First-principles data

## Zr4CuSe4S4 [F-43m], (001) surface, 10.4 Å film
DFT-HSE06 results
WF: 4.55 eV

## Pd5SnTe2, neutral Pd-on-Sn antisite defect (Pd(Sn)) in a sheet, 32-atom cell
DFT-HSE06 results
WF: 4.70 eV

## BaLaCuSe3 [Pnma], Sr substituting for La, 1 in 8
DFT-r2SCAN results
ΔE_sub: 1.69 eV

## GdHg, (110) slab, about 13 Å thick, with La for the outermost Gd
DFT-PBEsol results
theoretical band gap: 0.00 eV

## γ-yttrium pyrosilicate
r2SCANh results
theoretical largest gap near EF: 6.512 eV
theoretical highest occupied to lowest unoccupied eigenvalue gap: 6.512 eV

## monoclinic Ca2CuF8 [No. 12], (100)-oriented surface, 8.9 Å film
PBEsol+D3(BJ) results
remark: doubtful: it includes the strain energy of another functional's geometry
surface energy: 0.70 J m-2

## TiCo2P2 [P-3m1]
PBEsol+DMFT results
largest long-lived d-shell local moment in the paramagnetic state: 0.155 Bohr magnetons
max. d-shell μ_inst: 1.605 Bohr magnetons
quasiparticle mass enhancement factor m*/mb: 1.255

## CaPtSiGe2 [I4mm], (100) surface, 4.4 Å film
DFT-r2SCAN results
near-Fermi-level density of states (DOS, window half-width ≈ 0.2 eV): 0.657 states/eV per atom

## rhombohedral PdNiF6 [No. 148], (11-20)-oriented surface, 7.4 Å film
DFT-PBEsol results
CBM depth below vacuum: 7.50 eV

## CaHfO3 [R-3], (11-20) surface, 11.0 Å film
DFT-r2SCAN results
CBM depth below vacuum: 1.87 eV

## LiAgC2 [P-6m2], (11-20) surface, 9.4 Å film
DFT-PBEsol results
CBM depth below vacuum: 4.57 eV

## triclinic ZrSn3SSe7 [No. 1], neutral S-on-Se antisite defect (S(Se)) (site 1 of 7), 24-atom cell, from the pure elements
r2SCAN+D3(BJ) results
E_form: -0.38 eV

## rhombohedral BaPtGa2 [No. 166]
DFT-r2SCAN results
theoretical band gap: 0.00 eV

## Ga8Se5S3 [P3m1], Si substituting for Ga (site 3 of 8), 12.5% Si
LDA (VWN) results
remark: doubtful
total spin moment per cell: 0.000 Bohr magnetons
highest spin magnetic moment among all atomic sites: 0.000 Bohr magnetons

## tetragonal In2GaAs2Sb [No. 119], (100)-oriented surface, 8.6 Å film
DFT-PBEsol results
CBM depth below vacuum: 4.07 eV

## SrPtPdO6 [P312]
r2SCAN+rVV10 results
near-Fermi-level density of states (DOS, window half-width ≈ 0.2 eV): 1.035 states/eV per atom

## PdAg2GaF6 [P-1], (110) surface, 9.7 Å film
DFT-HSE06 results
remark: doubtful: the cells may differ in a second way, such as a distortion that only some of them made, so their differences needn't come from the stated change
near-Fermi-level density of states (DOS, window half-width ≈ 0.2 eV): 0.182 states/eV per atom

## rhombohedral NaLuSe2 [No. 166]
PET-OMAD-S (machine-learned potential) results
average volume per atom: 24.3 Å^3/atom

## Pt3Bi2Se2 [I213], Te substituting for Se, 1 in 8
TM results
remark: doubtful: it includes the strain energy of another functional's geometry
ΔE_sub: 0.10 eV

## ω-tungsten diboride, Bi dopant on a W site (Bi(W)), 1 in 16
PET-OMAD-S (machine-learned potential) results
ΔE_sub: 7.10 eV

## rhombohedral aluminum nitride (AlN) [No. 160], P dopant on a N site (P(N)) (site 2 of 5), 1 in 35
DFT-PBEsol results
ΔE_sub: 4.15 eV

## tetragonal TaRu5Al4 [No. 123]
HISS results
near-Fermi-level density of states (DOS, window half-width ≈ 0.4 eV): 0.360 states/eV per atom

## orthorhombic PbCd4Te5 [No. 44], (100)-oriented surface, 9.2 Å film
MS2 results
remark: doubtful: it includes the strain energy of another functional's geometry
surface energy: 0.23 J m-2

## monoclinic Rb6AlSb3 [No. 11], neutral Sb monovacancy (V(Sb)) (8-fold site), 40-atom cell
DFT-PBEsol results
total spin moment per cell: 0.963 Bohr magnetons
highest spin magnetic moment among all atomic sites: 0.116 Bohr magnetons